DFT results

La2GaScO6 (No. 123), under 5 GPa; MACE-MPA-0 (machine-learned potential); volume: 12.4 Å³/atom
ordered Ge0.5Si0.5O2 (No. 65); CHGNet 0.3.0 (machine-learned potential); volume: 8.9 Å³/atom
LiNbS3 (No. 167), under 16 GPa; PBEsol; lattice constant a: 6.194 Å; lattice constant c: 14.76 Å; density: 3.983 g/cm³; mean distance to the nearest neighbour: 2.250 Å; mean distance from the S site to its 3 nearest neighbours: 2.301 Å
ordered SnS0.5Se0.5 (No. 25), uniaxially strained by +1.5% along [001]; LDA; calculated band gap: 0.00 eV
ordered CdSe0.5Te0.5 (No. 166), uniaxially strained by +2.4% along [0001]; PBEsol; volume: 24.9 Å³/atom
Ni3AuIn2 (No. 164); MACE-MPA-0 (machine-learned potential); elastic constant C44: 31.65 GPa; Poisson's ratio (Hill average): 0.375; longitudinal speed of sound in a polycrystal: 4.076 km/s; transverse speed of sound in a polycrystal: 1.821 km/s; elastic Debye temperature: 247.8 K
ScInGe (No. 216); PET-MAD-S 1.6 (machine-learned potential); formation energy: 0.12 eV/atom
Ru3Cu3Al2 (R-3m); PBE; net magnetic moment: 0.28 μB/atom
chalcopyrite-type ZnGeP2; PBEsol; density: 4.213 g/cm³; mean distance to the nearest neighbour: 2.336 Å; lattice constant a: 5.426 Å; lattice constant c: 10.71 Å; mean distance from the Zn site to its 4 nearest neighbours: 2.346 Å; vs experiment: density = 4.17 g/cm³ (chalcopyrite), a = 5.46, c = 10.76 Å (chalcopyrite)
LiMnPO4 (No. 148); PBEsol (remark: not the ground state); calculated band gap: 1.53 eV
Li3GdCl6 (C2/c); PBE+U; net magnetic moment: 0.70 μB/atom
ordered Si0.5Sn0.5 (No. 186), uniaxially strained by +2% along [1-100]; PBEsol; mean transverse strain: -0.433 %
wurtzite GaAs (P63mc); PBE; lowest optical phonon at the zone centre (negative if imaginary): 55.07 cm⁻¹
Cs2Mg2SbBi (No. 99); PBE; calculated smallest direct gap: 0.787 eV
ordered InSe0.75S0.25 (No. 187); PET-OMAD-S+D3(BJ) (machine-learned potential); volume: 26.8 Å³/atom
CrGeTe3, isolated sheet, under an in-plane biaxial strain of +1.2%; MACE-MPA-0 (machine-learned potential); energy relative to the unstrained cell: 2.438 meV/atom; mean in-plane stress, positive in tension: 0.758 N/m